Computed values

NO adsorbed on the clean Ni(111) surface (molecular adsorbate, areal density 1.20 nm⁻²) was studied in vdW-DF2, where its shortest bond from adsorbate N to surface Ni equals 1.91 angstrom.
SiH2N(C(CH3)(NCH(CH3)2))(CH(CH3)2) adsorbed on Ni-terminated δ-Ni2Si(100) (axes b < a < c) was studied in rev-vdW-DF2, where its shortest N–Ni bond length between adsorbate and surface equals 2.02 angstrom, its shortest H–Ni bond length between adsorbate and surface equals 1.55 angstrom, its shortest Si–Ni bond length between adsorbate and surface equals 2.21 angstrom, its d<sub>min</sub>(Si_ads-Si_surf) equals 2.77 angstrom, its d<sub>max</sub>(C-C) within the adsorbate equals 1.54 angstrom and its longest C–N bond in the adsorbed species equals 1.48 angstrom.